Calculations on monoclinic HfO2 (P21/c) with PBEsol yield a relative total energy (P42/nmc phase taken as zero) of -46.45 meV per atom.
With PBEsol, we obtain for tetragonal ZrS2 (I41/amd) a relative total energy (P42/nmc phase taken as zero) of -77.92 meV per atom.
Calculations on anatase TiO2 (I41/amd) with PET-OMat-S+D3(BJ) (machine-learned potential) yield a relative total energy (P42/nmc phase taken as zero) of -99.04 meV per atom.
With SevenNet-0 (machine-learned potential), we obtain for cubic ZrSe2 (Fm-3m) (remark: doubtful: it includes the strain energy of another functional's geometry) a relative total energy (P42/nmc phase taken as zero) of -12.65 meV per atom.
With PBE, we obtain for monoclinic HfS2 (P21/c) a relative total energy (P42/nmc phase taken as zero) of -170.4 meV per atom.
With LDA, we obtain for 1T-GeS2 (P-3m1) a relative total energy (P42/nmc phase taken as zero) of 14.77 meV per atom.
With PBE, we obtain for anatase-type ZrO2 (I41/amd) (remark: doubtful: it includes the strain energy of another functional's geometry) a relative total energy (P42/nmc phase taken as zero) of -29.19 meV per atom.